Simulation summary

compound, space group, method, result
monoclinic Na3Fe3(PO4)4, No. 15, r2SCAN+U, hole effective mass at 10° from the a* axis 30 mₑ; effective mass of holes at 10° to the c-axis 50 mₑ
orthorhombic C12H8Br2MnN4, No. 58, r2SCAN+rVV10, "c-axis hole mass m_h,c 1.2 mₑ; hole effective mass along the a axis 9.4 mₑ"
Cs2RbCd2Cl7, I4/mmm, r2SCAN+rVV10, hole effective mass in the ab plane 1.3 mₑ
monoclinic TlH5P2O8, No. 15, DFT-r2SCAN, "c-axis hole mass m_h,c 4.6 mₑ; hole effective mass perpendicular to the bc plane 8.9 mₑ; m_h* along b 16 mₑ"
CaPbCu2F8, I-4, DFT-r2SCAN, hole effective mass in the ab plane 2.7 mₑ
monoclinic K2Li2CeSe4, No. 12, r2SCAN+rVV10, m_h* along [10−1] 1.6 mₑ; m_h* along b 2.5 mₑ; effective hole mass along a direction tilted 21° from the normal to the a–b plane 3.5 mₑ
monoclinic CaPbSiO5, No. 15, DFT-r2SCAN, hole mass along an axis tilted 13° from [10−1] 1.2 mₑ; hole mass along an axis tilted 9° from [101] 2.4 mₑ; m_h* along b 11 mₑ
trigonal Rb2MgMnH6, No. 164, DFT-r2SCAN, hole effective mass in the ab plane 8.0 mₑ